(110) tetragonal Sc<sub>4</sub>ZrRh<sub>5</sub> surface (P4/mmm, #123), 9.0 Å slab by MACE-MPA-0 (machine-learned potential) => surface formation energy 1.5 J m⁻²
ScZrRuGa (P4mm), (110) surface, 9.2 Å film by r²SCAN => surface formation energy 1.8 J m⁻²
(010) monoclinic Sc<sub>2</sub>Zr<sub>2</sub>O<sub>7</sub> surface (C2/m, #12), 4.4 Å slab by SevenNet-0 (machine-learned potential) => surface formation energy 1.1 J m⁻²
(001) monoclinic InTaO<sub>4</sub> surface (C2/m, #12), 6.6 Å slab by PBEsol => surface formation energy 1.1 J m⁻²
BiSF (P63mc), (11-20) surface, 6.0 Å film by r²SCAN => surface formation energy 0.5 J m⁻²
(100) tetragonal TaMo<sub>6</sub> surface (I4/mmm, #139), 4.7 Å slab by PBEsol => surface formation energy 3.6 J m⁻²
Cu7Al3 (C2/m), (110) surface, 10.7 Å film by r²SCAN (remark: doubtful: it includes the strain energy of another functional's geometry) => surface formation energy 1.8 J m⁻²
CaIrIn4 (Pmma), (001) surface, 7.4 Å film by r²SCAN+SOC (remark: doubtful: it includes the strain energy of another functional's geometry) => surface formation energy 0.9 J m⁻²
(111) cubic Ca<sub>2</sub>Sn surface, 8.6 Å slab by HSE06 (remark: doubtful: it includes the strain energy of another functional's geometry) => surface formation energy 0.5 J m⁻²
(11-20) trigonal Cs<sub>2</sub>PdTeO<sub>6</sub> surface (P-3m1, #164), 6.4 Å slab by HSE06 => surface formation energy 0.2 J m⁻²
(010) monoclinic Ba<sub>2</sub>GeO<sub>2</sub>S<sub>2</sub> surface (P2<sub>1</sub>/m, #11), 6.1 Å slab by MACE-MPA-0+D3(BJ) (machine-learned potential) => surface formation energy 0.5 J m⁻²
(101) tetragonal Ta<sub>5</sub>Fe surface (P4/mmm, #123), 6.0 Å slab by PBEsol => surface formation energy 3.0 J m⁻²
(010) monoclinic Sc<sub>6</sub>SiSe<sub>5</sub> surface (C2/m, #12), 17.2 Å slab by TM (remark: doubtful: it includes the strain energy of another functional's geometry) => surface formation energy 1.0 J m⁻²
(110) orthorhombic Mg<sub>2</sub>ZnS<sub>2</sub>Se surface (Cmc2<sub>1</sub>, #36), 6.0 Å slab by PET-MAD-S 1.6 (machine-learned potential) => surface formation energy 0.5 J m⁻²
(101) tetragonal CdO surface (I4/mcm, #140), 8.0 Å slab by HSE06 => surface formation energy 0.7 J m⁻² [measured: CdO (Fm-3m): mean surface energy = 0.5 J/m² (rough surface enthalpy from heat of dissolution of powder, heat of solution calorimetry)]
(100) tetragonal SrZn<sub>2</sub>InGa surface (I4mm, #107), 4.4 Å slab by HSE06 (remark: doubtful: it includes the strain energy of another functional's geometry) => surface formation energy 0.8 J m⁻²
(100) tetragonal CaPtAuAl<sub>2</sub> surface (P4/nmm, #129), 8.6 Å slab by HSE06 (remark: doubtful: it includes the strain energy of another functional's geometry) => surface formation energy 1.1 J m⁻²
(110) tetragonal MgZr<sub>3</sub>Ti<sub>2</sub> surface (P4/mmm, #123), 8.5 Å slab by SevenNet-l3i5 (machine-learned potential) => surface formation energy 1.0 J m⁻²
YNiZn3 (P21/m), (001) surface, 13.0 Å film by HISS (remark: doubtful: it includes the strain energy of another functional's geometry) => surface formation energy 1.2 J m⁻²
Ba2PI (R-3m), (11-20) surface, 11.7 Å film by vdW-DF3-opt2 (remark: doubtful: it includes the strain energy of another functional's geometry) => surface formation energy 0.6 J m⁻²
(311) L12 CrPt<sub>3</sub> surface (Pm-3m, #221), 3.5 Å slab by r²SCAN (remark: doubtful: it includes the strain energy of another functional's geometry) => surface formation energy 2.1 J m⁻²
(001) cubic NbGaF<sub>6</sub> surface (Fm-3m, #225), 13.4 Å slab by LDA (remark: doubtful: it includes the strain energy of another functional's geometry) => surface formation energy 0.1 J m⁻²
(110) tetragonal Nb<sub>3</sub>IrPt<sub>2</sub> surface (P4/mmm, #123), 4.0 Å slab by HISS (remark: doubtful: it includes the strain energy of another functional's geometry) => surface formation energy 2.8 J m⁻²
(101) tetragonal Nb<sub>3</sub>B<sub>2</sub> surface (P4/mbm, #127), 8.7 Å slab by PET-OMat-S (machine-learned potential) => surface formation energy 3.1 J m⁻²